Computed values

1. chalcopyrite MgSiP2: r²SCAN+D3(BJ)-ATM ΔE_f -0.53 eV per atom
2. YNaSTe in R3m, using the YInSTe cell parameters: HSE06 calculated minimum direct energy gap 2.427 eV
3. Nb2Ag in C2/m: N12 atomic volume 17.3 Å^3/atom
4. ordered In0.4Al0.6P0.2As0.8 in I-4m2, at a pressure of 6 GPa: PBEsol (remark: doubtful) ⟨ε_∞⟩ 10.29, directionally averaged long-wavelength refractive index 3.209
5. TiMnRu2 in P4/mmm: MACE-MPA-0 (machine-learned potential) frequency of the lowest Γ-point optical mode (negative values denote imaginary frequencies) 146.0 cm⁻¹
6. YSc3C2 in R-3m: HSE12s transverse wave speed c_T in a polycrystalline solid 3.829 km s⁻¹, elastic Debye temperature θ_D 473.9 K
7. SrLaCo2N2 in P-4m2: HSE06 calculated electronic band gap 0.00 eV
8. NbCoSi in F-43m, +1.5% uniaxial strain along [111]: PBEsol atomic volume 14.5 Å^3/atom
9. Rh2Al3 in P-3m1: MACE-MPA-0 (machine-learned potential) atomic volume 15.7 Å^3/atom
10. Sr2TaNbO7 in Cm: B1WC calculated minimum direct energy gap 5.857 eV
11. TlHfS2Cl in P2_1/m, uniaxial [010] strain of +3%: OFR2 calculated minimum direct energy gap 1.496 eV
12. ZrAuAl in F-43m: WC electron band mass 0.30 mₑ
13. WAlS4 in C2/m: vdW-DF3-opt2 atomic volume 18.2 Å^3/atom
14. Cd2AlBiO6 in R3: PBE0+SOC atomic volume 11.6 Å^3/atom
15. Cs2NaCdF6 in Fm-3m: r2SCAN ΔE_f -2.56 eV per atom
16. Ca2MgS3 in Cc: MACE-MPA-0 (machine-learned potential) (remark: without LO-TO splitting) highest phonon wavenumber at q = 0 (without LO–TO splitting) 292 cm⁻¹